Simulation summary

Task: estimate the HSE06-D3(BJ)//r2SCAN+rVV10 with a CCSD(T) cluster correction result for the etch step (*O)3SiH + HF(g) + H2O(g) → (*O)2SiHF + *OH + H2O(g) (HF breaking the Si-O back bond, with H2O as the proton's relay) on α-cristobalite SiO2 (101) slab, Si-H coverage 4.9 nm⁻² (computational cell spanning 1.63 nm² in the surface plane) (remark: r2SCAN+rVV10 missed its lab check on barriers).
Answer: E(TS) − E(adsorbed reactants) 1.06 eV, barrier height relative to the separated reactants 0.37 eV and reverse activation energy relative to the adsorbed products 0.68 eV

Task: estimate the RPBE//r2SCAN+rVV10 result for the reaction SnH4(g) + H* → SnH3* + H2(g) (exchange with a surface group; the two bonds swap partners) at a surface Ge atom on (2×1) phase of H-covered Ge(001) (cell cross-section 2.56 nm² parallel to the surface) (remark: not checked against measurements).
Answer: surface reaction barrier from the adsorbed reactant, E_act 1.50 eV, transition state energy with respect to the isolated reactants 1.71 eV, reverse activation energy from the adsorbed products 2.14 eV and max(Ej − Ei) over all states i and later states j of the reaction path, including the desorbed state 1.71 eV

Task: estimate the HSE06-D3(BJ)//r2SCAN+rVV10 result for the reaction Ga-N-H* + BCl3 → Ga-N-BCl2* + HCl (next cycle's ligand exchange; following N-H* + GaMe3 → N-GaMe2* + CH4 and then N-GaMe2* + NH3 → N-GaMe(NH2)* + CH4 and then N-GaMe(NH2)* + NH3 → N-Ga(NH2)2* + CH4; the grafted Ga is bonded to one N and one NH2 of the surface) on β-Si3N4(0001) surface with 6.0 NH2/nm² and 6.0 NH/nm² (calculated in a cell of 1.50 square nanometers) (remark: r2SCAN+rVV10 missed its lab check on barriers).
Answer: E(TS) − E(adsorbed reactants) 0.97 eV, ETS relative to the separated reactants -1.36 eV, reverse activation energy relative to the adsorbed products 0.04 eV and overall barrier Eb (biggest climb from any state to a downstream state, up to and including desorption) 1.58 eV